| formula | symmetry | system | functional | remark | surface formation energy [J/m^2] |
|---|---|---|---|---|---|
| Bi$_2$Se$_2$S | P$\bar{3}$c1, No. 165 | (0001) surface | r2SCAN+rVV10 | - | 0.11 |
| CsPt$_2$Al$_2$ | R$\bar{3}$m, No. 166 | (0001) surface | r2SCAN+rVV10 | - | 0.34 |
| Cd$_{15}$PbGe$_8$Si$_8$P$_{32}$ | P2, No. 3 | (110) surface | r²SCAN | - | 0.72 |
| Ti2Ni-type Hf$_2$Co | - | (111) surface, nonmagnetic calculation | r²SCAN | - | 2.04 |
| B2AsP | P-4m2 | (112) surface | r2SCAN+rVV10 | - | 2.00 |
| Zr$_2$N$_2$Te | P$\bar{3}$m1, No. 164 | (01$\bar{1}$1) surface | r²SCAN | - | 0.76 |
| Li$_{12}$Nb$_4$O$_{15}$(O$_2$) | Cm, No. 8 | (110) surface | r²SCAN | - | 0.89 |
| Ir7As5Te2Se9 | P1 | (001) surface | r2SCAN+rVV10 | may be polar | 1.38 |
| chalcopyrite BeSiN$_2$ | I$\bar{4}$2d, No. 122 | (110) surface | r2SCAN+rVV10 | - | 2.96 |
| HfZr$_2$Ni$_2$ | P4/mbm, No. 127 | (211) surface, nonmagnetic calculation | r²SCAN | - | 1.89 |
| ZnAu$_2$SnS$_4$ | I$\bar{4}$, No. 82 | (101) surface | r2SCAN+rVV10 | - | 0.26 |
| Os2GeSi | P21 | (210) surface | r²SCAN | may be polar | 2.12 |
| Rb$_2$MgZn$_2$Si$_2$H$_{10}$ | P$\bar{1}$, No. 2 | (010) surface | r²SCAN | - | 0.14 |
| Ti$_3$WCo$_2$O | Fd$\bar{3}$m, No. 227 | (110) surface | r²SCAN | - | 2.65 |
| ReIr$_7$ | Fm$\bar{3}$m, No. 225 | (331) surface | r²SCAN | - | 3.02 |
| W$_5$Ni$_2$Rh$_3$Ir$_6$ | Pm, No. 6 | (001) surface, nonmagnetic calculation | r²SCAN | - | 2.60 |